formula  symmetry  system  method  remark  result  observed
Sn5C2Ge3  R3m  at 4 GPa  r2SCAN+SOC  -  density of states N(E) averaged over approximately EF ± 0.2 eV 0.127 states/eV per atom  -
intermetallic Ta4CuAl3  P3m1, trigonal  -  BLYP  -  density of states N(E) averaged over approximately EF ± 0.2 eV 0.738 states/eV per atom  -
strontium triarsenide  C2/m, monoclinic  on the lattice of BaAs3  r²SCAN  -  density of states N(E) averaged over approximately EF ± 0.2 eV 0.044 states/eV per atom  -
tantalum ruthenium silicide TaRu5Si4  P4/mmm, tetragonal  -  GGA-PBEsol  -  density of states N(E) averaged over approximately EF ± 0.2 eV 0.365 states/eV per atom  -
HfTa2CN2  Immm, orthorhombic  -  r²SCAN  -  density of states N(E) averaged over approximately EF ± 0.2 eV 0.281 states/eV per atom; polarization-averaged intraband plasma energy 6.401 eV; orientation-averaged ρλ product 10.22 10⁻¹⁶ Ω m²  -
Ta3Nb4  I4/mmm  -0.8% biaxial strain in the (001) plane  HISS+SOC  -  density of states N(E) averaged over approximately EF ± 0.2 eV 1.115 states/eV per atom; E(ε) − E(0) 1.814 meV atom⁻¹; avg. in-plane stress (+ = tension) -1.911 GPa  -
intermetallic ScZrZn6  P-6m2, hexagonal  -  OFR2  -  density of states N(E) averaged over approximately EF ± 0.2 eV 0.399 states/eV per atom  -
intermetallic Ag5In  P-62m, hexagonal  -  r²SCAN  -  density of states N(E) averaged over approximately EF ± 0.2 eV 0.260 states/eV per atom; polarization-averaged intraband plasma energy 7.657 eV; ωp (basal plane) 7.135 eV; c-axis Drude plasma frequency 8.606 eV; orientation-averaged ρλ product 11.15 10⁻¹⁶ Ω m²; in-plane ρλ product 12.35 10⁻¹⁶ Ω m²  -
magnesium indium oxide MgIn3O  Pm-3m, cubic  -  LDA+U+SOC  -  density of states N(E) averaged over approximately EF ± 0.2 eV 0.434 states/eV per atom  -
titanium hafnium molybdenum carbide Ti2HfMoC4  P2/m, monoclinic  on the lattice of Ti2WMoC4  AM05  -  density of states N(E) averaged over approximately EF ± 0.2 eV 0.348 states/eV per atom  -
intermetallic Mg3AgCu2  P4/mmm, tetragonal  -  HSE  -  density of states N(E) averaged over approximately EF ± 0.2 eV 0.287 states/eV per atom  -
intermetallic Nb2Ni  P63/mmc, hexagonal  -  MS2  -  density of states N(E) averaged over approximately EF ± 0.2 eV 1.324 states/eV per atom  -
intermetallic CoCuAl2  Cmme, orthorhombic  -  HSE  -  density of states N(E) averaged over approximately EF ± 0.2 eV 0.072 states/eV per atom  -
CdTiTa  P4/nmm  -  WC  -  density of states N(E) averaged over approximately EF ± 0.2 eV 0.777 states/eV per atom  -
intermetallic Co2PdPt5  I4/mmm, tetragonal  +2.4% uniaxial strain along [001], other dimensions held  LDA (VWN)  -  density of states N(E) averaged over approximately EF ± 0.2 eV 1.548 states/eV per atom; spin polarization ratio near the Fermi energy -48.31 %; maximum spin magnetic moment on a single atom 1.973 μ_B  -
Pt5Au  Cmmm  -  BLYP  -  density of states N(E) averaged over approximately EF ± 0.2 eV 1.567 states/eV per atom  -
intermetallic BaPtCu4  P-6m2, hexagonal  -  r²SCAN  -  density of states N(E) averaged over approximately EF ± 0.2 eV 0.286 states/eV per atom; polarization-averaged intraband plasma energy 3.824 eV; ωp (basal plane) 3.450 eV; c-axis Drude plasma frequency 4.480 eV; orientation-averaged ρλ product 21.77 10⁻¹⁶ Ω m²; in-plane ρλ product 25.22 10⁻¹⁶ Ω m²  -
CaScZn4  Pmmm  +1% biaxial strain in the (001) plane  HSE  -  density of states N(E) averaged over approximately EF ± 0.2 eV 0.452 states/eV per atom; E(ε) − E(0) 1.498 meV atom⁻¹; avg. in-plane stress (+ = tension) 1.181 GPa  -
intermetallic Ti2WCu  P4/mmm, tetragonal  on the lattice of Ti2WAl  GGA-PBEsol  -  density of states N(E) averaged over approximately EF ± 0.2 eV 0.994 states/eV per atom; ⟨vF⟩ 3.207 10⁵ m/s; polarization-averaged intraband plasma energy 4.503 eV; ωp (basal plane) 4.577 eV; c-axis Drude plasma frequency 4.351 eV; orientation-averaged ρλ product 9.002 10⁻¹⁶ Ω m²  -
Ta2WNb2  I4mm  -  r²SCAN  -  density of states N(E) averaged over approximately EF ± 0.2 eV 1.112 states/eV per atom; polarization-averaged intraband plasma energy 7.886 eV; ωp (basal plane) 8.245 eV; c-axis Drude plasma frequency 7.117 eV; orientation-averaged ρλ product 5.056 10⁻¹⁶ Ω m²; in-plane ρλ product 4.584 10⁻¹⁶ Ω m²  -
intermetallic TaRh2  Cmmm, orthorhombic  +1.6% biaxial strain in the (001) plane, other dimensions held  GGA-PBEsol  -  density of states N(E) averaged over approximately EF ± 0.2 eV 0.487 states/eV per atom; E(ε) − E(0) 13.58 meV atom⁻¹; avg. in-plane stress (+ = tension) 8.960 GPa  -
TaTiC2  Pmmn  -  HSE12s+SOC  -  density of states N(E) averaged over approximately EF ± 0.2 eV 0.223 states/eV per atom  -
Mo2CSi  P63/mmc, hexagonal  on the lattice of Ti2CSi  PBEsol+SOC  -  density of states N(E) averaged over approximately EF ± 0.2 eV 0.640 states/eV per atom  -
W2TaMo3  P2/m  -  LAK  -  density of states N(E) averaged over approximately EF ± 0.2 eV 0.361 states/eV per atom  -
gadolinium gallium oxide Gd3GaO  Pm-3m, cubic  -2.4% uniaxial strain along [001]  r²SCAN  not the ground state  density of states N(E) averaged over approximately EF ± 0.2 eV 0.544 states/eV per atom; spin polarization ratio near the Fermi energy 22.60 %; maximum spin magnetic moment on a single atom 7.115 μ_B; E(ε) − E(0) 4.273 meV atom⁻¹; uniaxial normal stress (compression negative) -2.911 GPa  -
nickel indium germanide Ni3In2Ge  P6/mmm, hexagonal  -1.6% biaxial strain in the (11-20) plane  r²SCAN  -  density of states N(E) averaged over approximately EF ± 0.2 eV 0.533 states/eV per atom; E(ε) − E(0) 5.157 meV atom⁻¹; avg. in-plane stress (+ = tension) -3.158 GPa  -
lanthanum nickel germanide La2Ni3Ge  P-6m2, hexagonal  -  r²SCAN  -  density of states N(E) averaged over approximately EF ± 0.2 eV 0.653 states/eV per atom  -
intermetallic NiCu4  I4/m, tetragonal  -2.4% biaxial strain in the (001) plane  DFT-LDA  -  density of states N(E) averaged over approximately EF ± 0.2 eV 0.418 states/eV per atom  -
Zr2SSeTe2  P3m1  +1% uniaxial strain along [11-20], other dimensions held  HSE06+D3(BJ)  -  density of states N(E) averaged over approximately EF ± 0.2 eV 0.099 states/eV per atom; E(ε) − E(0) 0.724 meV atom⁻¹; uniaxial normal stress (compression negative) 0.922 GPa  -
aluminium diboride  P6/mmm, hexagonal  -  GGA-PBEsol  -  density of states N(E) averaged over approximately EF ± 0.2 eV 0.124 states/eV per atom; Hill-averaged shear modulus GH 133.1 GPa; modulus of elasticity (Hill average) 324.3 GPa; second-order elastic constant C11 572.8 GPa; second-order elastic constant C12 86.74 GPa; second-order elastic constant C13 14.54 GPa  Young's modulus = 500 GPa (platelet)
AuAs  Cmcm  -  GGA-PBEsol  -  density of states N(E) averaged over approximately EF ± 0.2 eV 0.361 states/eV per atom; ⟨vF⟩ 6.535 10⁵ m/s; polarization-averaged intraband plasma energy 5.172 eV; orientation-averaged ρλ product 15.76 10⁻¹⁶ Ω m²  -
PbSi3Ge4  P3m1, trigonal  -  r²SCAN  -  density of states N(E) averaged over approximately EF ± 0.2 eV 0.128 states/eV per atom  -